Calculated properties

When In2B4N3P3 [Amm2] (at 4 GPa) is calculated with r2SCAN+rVV10, the computed minimum direct band gap is 0.513 eV.

We ran DFT-PBEsol on CdPO3 [R3, No. 146] (uniaxial strain ∥ [0001]: +2.4%, transverse dimensions constant) and found that its computed minimum direct band gap is 1.599 eV.